DFT results

BaSrMn2O6 (Fm-3m) was studied in r2SCAN+U, where its E_form equals -2.44 eV/atom.